First-principles data

Ni2Cu in Immm was studied in r²SCAN, where its highest magnetic moment on any atom equals 0.67 Bohr magnetons, its magnetization equals 0.45 T, its magnitude of the spin polarisation P at the Fermi energy equals 74 % and its energy change from FM to the most stable non-FM ordering equals 24 meV per magnetic atom.
GdHBr in R-3m was studied in r²SCAN+rVV10, where its highest magnetic moment on any atom equals 6.90 Bohr magnetons, its magnetization equals 0.00 T, its magnitude of the spin polarisation P at the Fermi energy equals 0.00 % and its energy change from FM to the most stable non-FM ordering equals -30 meV per magnetic atom.
ZrCo4Cd in F-43m was studied in r²SCAN, where its highest magnetic moment on any atom equals 1.75 Bohr magnetons and its energy change from FM to the most stable non-FM ordering equals 45 meV per magnetic atom.
Within GGA-PBEsol, tetrairon nitride in Cmce is found to have a highest magnetic moment on any atom of 2.92 Bohr magnetons, a magnetization of 1.81 T, a magnitude of the spin polarisation P at the Fermi energy of 28 % and an energy change from FM to the most stable non-FM ordering of 8 meV per magnetic atom. When Fe4N (Pm-3m) is measured, the ordered moment is 3 μB (for Fe, corner site, approximate). When Fe4N (γ', Pm-3m) is measured, the saturation magnetisation is 1.8 T.
UCo2B in Cmcm was studied in r²SCAN, where its highest magnetic moment on any atom equals 1.12 Bohr magnetons, its magnetization equals 0.19 T, its magnitude of the spin polarisation P at the Fermi energy equals 35 % and its energy change from FM to the most stable non-FM ordering equals 9 meV per magnetic atom.
Co2ZnSi in Fm-3m was studied in r²SCAN, where its highest magnetic moment on any atom equals 0.63 Bohr magnetons, its magnetization equals 0.00 T, its magnitude of the spin polarisation P at the Fermi energy equals 0.00 % and its energy change from FM to the most stable non-FM ordering equals -30 meV per magnetic atom.
BaCu4O5 in C2/m was studied in r²SCAN, where its highest magnetic moment on any atom equals 0.59 Bohr magnetons and its magnetization equals 0.02 T.
Mn2Nb20O17 in I4/mmm was studied in r²SCAN (remark: the magnetic order is undecided), where its highest magnetic moment on any atom equals 3.37 Bohr magnetons, its magnetization equals 0.00 T, its magnitude of the spin polarisation P at the Fermi energy equals 0.00 % and its energy change from FM to the most stable non-FM ordering equals -2 meV per magnetic atom.
Within r²SCAN, W3Mo4Mn in Im-3m is found to have a highest magnetic moment on any atom of 3.25 Bohr magnetons, a magnetization of 0.23 T, a magnitude of the spin polarisation P at the Fermi energy of 3 % and an energy change from FM to the most stable non-FM ordering of 141 meV per magnetic atom.
Within r²SCAN, Ti10Cr2Mn5C2 in I4/mmm (remark: the magnetic order is undecided) is found to have a highest magnetic moment on any atom of 2.67 Bohr magnetons, a magnetization of 0.00 T, a magnitude of the spin polarisation P at the Fermi energy of 0.00 % and an energy change from FM to the most stable non-FM ordering of -2 meV per magnetic atom.
Within r²SCAN, GeIr2O6 in Pbcn is found to have a highest magnetic moment on any atom of 0.25 Bohr magnetons, a magnetization of 0.00 T, a magnitude of the spin polarisation P at the Fermi energy of 0.00 % and an energy change from FM to the most stable non-FM ordering of -10 meV per magnetic atom.
CuCoInO4 in P4122 was studied in r²SCAN+U, where its highest magnetic moment on any atom equals 0.64 Bohr magnetons, its magnetization equals 0.00 T and its energy change from FM to the most stable non-FM ordering equals -5 meV per magnetic atom.
Nb2VMn6 in Cm was studied in r²SCAN (remark: the magnetic order is undecided), where its highest magnetic moment on any atom equals 3.03 Bohr magnetons, its magnetization equals 0.00 T and its magnitude of the spin polarisation P at the Fermi energy equals 0.00 %.
Within r²SCAN+U, FeV(BO3)2 in R-3 is found to have a highest magnetic moment on any atom of 4.06 Bohr magnetons, a magnetization of 0.39 T and an energy change from FM to the most stable non-FM ordering of -65 meV per magnetic atom.
Within r²SCAN+U+rVV10, Bi2NiHfO6 in R3 is found to have a highest magnetic moment on any atom of 1.70 Bohr magnetons, a magnetization of 0.00 T and an energy change from FM to the most stable non-FM ordering of -1 meV per magnetic atom.
RuIrO3(TeO3) in P21 was studied in r²SCAN+rVV10, where its highest magnetic moment on any atom equals 0.75 Bohr magnetons, its magnetization equals 0.00 T, its magnitude of the spin polarisation P at the Fermi energy equals 0.00 % and its energy change from FM to the most stable non-FM ordering equals -57 meV per magnetic atom.
Within r²SCAN, CuSc2O4 in P4/mmm is found to have a highest magnetic moment on any atom of 0.41 Bohr magnetons, a magnetization of 0.00 T, a magnitude of the spin polarisation P at the Fermi energy of 0.00 % and an energy change from FM to the most stable non-FM ordering of -7 meV per magnetic atom.
Within GGA-PBEsol, Ti2MnGa5 in P4/mmm is found to have a highest magnetic moment on any atom of 1.60 Bohr magnetons, a magnetization of 0.00 T, a magnitude of the spin polarisation P at the Fermi energy of 0.00 % and an energy change from FM to the most stable non-FM ordering of -9 meV per magnetic atom.
Within HSE06+D3, IrV2O7 in Pa-3 is found to have a highest magnetic moment on any atom of 0.47 Bohr magnetons, a magnetization of 0.08 T and an energy change from FM to the most stable non-FM ordering of 3 meV per magnetic atom.
Within r²SCAN+rVV10, Ag2Ta2Se5 in P21/c (remark: the magnetic order is undecided) is found to have a highest magnetic moment on any atom of 0.38 Bohr magnetons, a magnetization of 0.09 T, a magnitude of the spin polarisation P at the Fermi energy of 27 % and an energy change from FM to the most stable non-FM ordering of 1 meV per magnetic atom.
CaAgCoF6 in Pc was studied in r²SCAN+U (remark: the magnetic order is undecided), where its highest magnetic moment on any atom equals 2.61 Bohr magnetons, its magnetization equals 0.00 T and its energy change from FM to the most stable non-FM ordering equals -6 meV per magnetic atom.
YCoMnO5 in P-1 was studied in r²SCAN+U (remark: the magnetic order is undecided), where its highest magnetic moment on any atom equals 2.59 Bohr magnetons, its magnetization equals 0.39 T and its energy change from FM to the most stable non-FM ordering equals 0.0 meV per magnetic atom.
K3OsNb2O6(BO3)2 in Pmm2 was studied in r²SCAN, where its highest magnetic moment on any atom equals 1.02 Bohr magnetons, its magnetization equals 0.00 T and its energy change from FM to the most stable non-FM ordering equals -198 meV per magnetic atom.
Within r²SCAN, CaCuMgVSe4 in P4/nmm is found to have a highest magnetic moment on any atom of 2.30 Bohr magnetons, a magnetization of 0.00 T, a magnitude of the spin polarisation P at the Fermi energy of 0.00 % and an energy change from FM to the most stable non-FM ordering of -4 meV per magnetic atom.